Calculated properties

compound & functional & energy of formation [eV/atom] \\
\hline
elpasolite K$_{2}$NaInF$_{6}$ & PBE0 & -2.9 \\